Calculated properties

Compound  Space group  Method  Distance to the next valence band [eV]
Rb2LuSi4O10F  P2_1/m  r²SCAN  0.00
TeS  P2_12_12_1  r²SCAN+rVV10  0.00